When triclinic BiSbAsP [P1] is calculated with DFT-HSE06 (remark: doubtful: it includes the strain energy of another functional's geometry), the E_mix (ref. BiSbAs₂ and BiSbP₂, both Pm) is 3.861 meV/atom.